Within r²SCAN, an O atom (bonded to 1 In, 1 Ga and 1 Zn; 3.34 Å from the defect) at interstitial H (charge +1; as a hydroxyl; nearest metals In at 2.4 Å, In at 2.6 Å, Zn at 2.8 Å, Zn at 2.8 Å and Ga at 2.8 Å) in amorphous InGaZnO4 (cooled at 270 K/ps) (remark: such values missed their lab check; a learned potential made the glass) is found to have a ¹⁷O NMR quadrupolar coupling parameter C_Q of 5.49 MHz and a quadrupolar asymmetry parameter η_Q of 0.33.